Computed values

compound; symmetry; system; functional; volume [Å³/atom]
La2MgZrSe6; Pnnm; no spin; DFT-r2SCAN; 25.4
Pt2Al3Si; Pmma; -; DFT-r2SCAN; 16.7
ScSnF7; Imma; -; DFT-r2SCAN; 16.6
CuZnGaS3; C222; -; DFT-r2SCAN; 18.9
LaMn3AlN4; I41/a; -; DFT-r2SCAN; 12.2
MnCu4C2S2; P1; -; r2SCAN+rVV10; 14.1
Si2B2O7; C2/m; -; DFT-r2SCAN; 7.7
ScReAs3; P21/m; no spin; r2SCAN+rVV10; 17.9
Ga2SiTe5; P43; -; r2SCAN+rVV10; 32.8
CuHgPCl; P-1; -; r2SCAN+rVV10; 20.4
Ca3O2; P-3; -; DFT-r2SCAN; 19.3
BaSnNbN3; Pna21; -; r2SCAN+rVV10; 19.0